DFT results

formula, space group, functional, mixing enthalpy with respect to I-4m2 GeSc2Se4 and I-4m2 GeSc2S4 [meV atom⁻¹]
GeSc2Se2S2, Imm2, DFT-PBE, 11.69